First-principles data

| crystal | system | functional | remark | result |
|---|---|---|---|---|
| amorphous HfO2 with 6.7 OH per 100 Å² of surface | reaction O-H* + InMe3 → O-InMe2* + CH4 (InMe3 = trimethylindium) at a full inhibitor layer of (dimethylamino)trimethylsilane (bound by SiMe3(NMe2) + H* → SiC3H9* + C2H7N; 2.5 per nm²), less one molecule per cell,, 1.19 nm² cell | r²SCAN+rVV10 | one patch of a glass that a learned potential made | atoms-in-molecules (AIM) charge of the reacting H atom at the transition state 0.44 e; atoms-in-molecules (AIM) charge of the reacting In atom at the transition state 1.40 e; atoms-in-molecules (AIM) charge of the reacting C atom at the transition state -0.43 e |
| wurtzite CoO(0001) with 5.7 bridging OH per nm² (a model of cobalt's native oxide) | reaction O-H* + MoO2Cl2 → O-MoO2Cl* + HCl at a full inhibitor layer of aniline (bound by aniline + OH* → C6H6N* + H2O; 3.6 per nm²), 1.40 nm² cell | r²SCAN+rVV10 | - | atoms-in-molecules (AIM) charge of the reacting H atom at the transition state 0.42 e; atoms-in-molecules (AIM) charge of the reacting Mo atom at the transition state 2.62 e; atoms-in-molecules (AIM) charge of the reacting Cl atom at the transition state -0.46 e |